Calculated properties

Crystal  Symmetry  Theory  Result
Rb₂KRuOF₅  I4mm  HSE06  calculated least direct gap 3.31 eV
MnCoZn  P3m1  r²SCAN  electrons per atom (filled shells, Mn 3d) 5.8; band centre from the Fermi level (filled shells, Mn 3d) -2.51 eV; electrons per atom (filled shells, Co 3d) 7.9; band centre from the Fermi level (filled shells, Co 3d) -2.26 eV; electrons per atom (filled shells, Zn 3d) 10; band centre from the Fermi level (filled shells, Zn 3d) -7.45 eV
ordered Ga₀.₆Al₀.₄  P1̄  r²SCAN  bulk modulus 69 GPa
C₃H₁₁AlOSi  C2/c  r²SCAN+rVV10  hole mass (along c) 2.0 m_e; hole mass (along b) 20 m_e